Computed values

RPBE + harmonic transition-state theory on rescaled r²SCAN geometries and vibrations predicts that N_i migration in hexagonal titanium (Ti) (P63/mmc) (along the fastest axis, parallel to the (001) plane, NH3 and H2 partial pressures of 1 bar each, dilute-solution approximation, compound formation neglected) (remark: the same calculation in r2SCAN missed its lab check on diffusivities; beyond the dilute limit, so only a formal value) has a log10 permeability in atoms/(m·s) at 100 °C of 32.3, a log10 permeability in atoms/(m·s) at 400 °C of 28.8 and a log10 permeability in atoms/(m·s) at 800 °C of 27.3.
rev-vdW-DF2 predicts that an ordered monolayer of the phosphonic acid C11H23O3P (R-PO(OH)2 → RPO3H* + ½ H2, R = undec-10-enyl) on unmodified gold (111) (Γ = 3.92 molecules nm⁻², 2/cell) (remark: this kind of calculation missed its lab check; such tilts were far too large; without the herringbone reconstruction) has a mean tilt angle θ of the tails relative to the surface normal of 47 °.
DD-PBE0 on HSE06 geometries gives Ca_Al in alpha-aluminum oxide (charge +2, spin 3/2, about C3 symmetry, nucleus: Al with 6 O at 1.80 to 2.13 Å, 2.13 Å from the atom with the most spin, mean of 3 alike) (remark: the ground state is unsure; the isotropic part lacks core polarization) an isotropic component of the aluminum-27 hyperfine interaction of -9.45 MHz and an axial part b of the aluminum-27 hyperfine interaction (A∥ = A_iso + 2b) of 0.28 MHz.
PBEsol on HSE06 geometries gives the Hf_Si–Ge_Si pair in α-quartz silicon dioxide (P3221) (charge -1, spin 1/2, about C1 symmetry, nucleus: O with 1 Si at 1.61 Å, 1 Ge at 1.96 Å and 1 Hf at 2.55 Å, 1.96 Å from the atom with the most spin) (remark: a lower, rearranged state exists) an isotropic ¹⁷O hyperfine constant A_iso of -123 MHz, a ¹⁷O anisotropic HFCC A_aniso (A∥ = A_iso + 2A_aniso) of -23.7 MHz, a ¹⁷O NQCC of 3.87 MHz and a net spin within the atom's Voronoi cell of 0.159 electrons.
r2SCAN meta-GGA predicts that the Si_Ga–O_P pair in zinc-blende gallium(III) phosphide (in the q = 0 charge state) has a Bader charge of one Ga atom 2.4 Å from the defect center of 1.03 e, a q_Bader(Ga) averaged over 2 atoms 2.8 Å from the defect center of 0.62 e, a mean Bader charge on the 2 P atoms in the lower-valued of 2 groups at 3.0 Å from the defect centre of -1.06 e, a q_Bader(P) for one atom 3.0 Å from the defect center (higher of 2 distinct values at this distance) of -0.98 e, a q_Bader(P) averaged over 4 atoms 3.7 Å from the defect center of -0.79 e and a q_Bader(Ga) averaged over 2 atoms 3.9 Å from the defect center of 0.80 e.
r2SCAN meta-GGA predicts that C_O point defect close to the interface of amorphous Al2O3 on amorphous InGaZnO4 (in the amorphous InGaZnO4, 1.2 Å away from interface 1) (remark: one site in one model; one charge is only metastable; the glass itself may hold the carrier; a nearby site is lower; a lower state of another sort isn't counted; includes a wider rearrangement of the stack; an unsure charge correction; the same calculation in HSE06 missed its lab check) has a +5/+4 trap level above the valence band edge of amorphous InGaZnO4 of -0.20 eV.
HSE06-D3(BJ) on r²SCAN+rVV10 geometries gives isolated H2O molecule on an unsupported 1H-MoS2 monolayer containing a one-ring hole (three Mo columns and three S columns removed) (chemisorbed) (remark: one such state, which may not be the lowest) a maximum magnitude of an atomic moment opposed to the main moment, PAW-sphere integrated of 0.58 Bohr magnetons, a m_max in the PAW sphere of 0.59 Bohr magnetons and a calculated HOMO–LUMO gap at the Γ point in a periodic sheet of 72 atoms of 0.92 eV.
r²SCAN with HSE06 band edges gives Pd on Cd's site in zinc-blende CdS (F-43m) (in the growth that favours it most, with chemical potentials relative to the elements of -0.14 eV for Pd and -0.82 eV for Cd) (remark: an unsure finite-size correction; not checked against measurements) an E_form at the VBM (q = +3) of 1.45 eV.
r²SCAN+rVV10//rev-vdW-DF2 predicts that the reaction IrF6* → IrF5* + F* on Al/Ir-terminated IrAl(110) precovered with 3.9 Al per nm² (1.02 nm² cell) (remark: the same calculation in rev-vdW-DF2 missed its lab check on clean surfaces' barriers; only an estimate, as no saddle converged) has a TS energy vs. gas-phase reactant of -8.38 eV.
r2SCAN meta-GGA gives a vacancy of Te next to interstitial H in zinc-blende CdTe (F-43m) (charge +1, C2v symmetry, local vibrational mode: the 3rd highest of 3, a bend or wag of H across its bonds to Cd and Cd) an ω_harm of 508 cm^-1, a harmonic vibrational frequency (64-site supercell, single k-point) of 514 cm^-1 and an ω_harm (defect H → D) of 360 cm^-1.
r²SCAN+rVV10 gives the reaction Si-O + HF → Si-F + H-O of one molecule with one Si-O bond in glassy La2Si2O7 (one site selected for a low-lying product, d(Si–O) = 1.64 Å, attacked Si with 4 O neighbors, leaving O with 1 Si and 2 La, ∠ at O = 96° and 108° from this bond) (remark: a learned potential made the glass) a calculated Γ-point band gap of the cell before the molecule is introduced of 4.51 eV, a calculated Γ-point band gap of the supercell in the pre-reaction complex of 4.52 eV and a calculated band gap E_g of the simulation cell (Γ point, product) of 4.51 eV.
rev-vdW-DF2 predicts that an ordered monolayer of the alcohol C10H5F17O (R-OH → RO* + ½ H2, R = 1H,1H,2H,2H-perfluorodecyl) on unmodified platinum (111) (Γ = 3 molecules nm⁻², 1/cell) (remark: this kind of calculation missed its lab check; such tilts were far too large) has a chain tilt with respect to the substrate normal of 46 °.
HSE06 on r²SCAN+rVV10 geometries gives polar orthorhombic (Pca21) Hf0.75Zr0.25O2 with Ti on 6.25% of the cation sites (stress-free, one quasi-random Hf23Zr7Ti2O64 cell, uniform polarization reversal with oxygen crossing the cation planes, through Pbcm) a calculated E_gap (at the transition state) of 4.73 eV.
HSE06 on r²SCAN+rVV10 geometries gives Hf0.5Zr0.5O2:Ti (Pca2₁, Ti on 12.5% of cation sites) ((001) layer under equibiaxial strain of 0%, one Hf14Zr14Ti4O64 special quasi-random cell, domain-wall-free polarization reversal through the tetragonal phase) (remark: not checked against measurements; the tetragonal structure is distorted) a ferroelectric switching barrier of 44.9 meV per formula unit.
TASK on r²SCAN geometries predicts that GaSb (F-43m) with Se on 6.25% of the Sb sites (1.1×10²¹ cm⁻³) (periodic array of neutral dopants, at the undoped r2SCAN+rVV10 lattice, no spin-orbit coupling) (remark: the same calculation in HSE06 missed its lab check) has an absorption-edge blueshift of the pristine host in the rigid-band approximation (RBA) at equivalent electron doping of 0.775 eV, a m*_opt (undoped host, rigid bands, same electron concentration) of 0.204 m₀ and an unscreened plasma energy of the undoped host in the rigid-band approximation at the same electron concentration of 2.73 eV.
GGA-PBEsol gives migration of ruthenium in the plane of the coincidence interface between Rh(111) and the N-terminated (111) face of TiN (surface cell ratio 16:13, misorientation 13.9°, ε1 = -0.4% and ε2 = -0.4% in TiN) (remark: the same calculation in r2SCAN missed its lab check; an idealized interface; not relaxed in its magnetic state) a change in diffusion activation energy from bulk to boundary (direction of lowest activation energy) of -1.99 eV and a minimum Q_gb plus segregation energy, relative to lattice diffusion of -2.10 eV.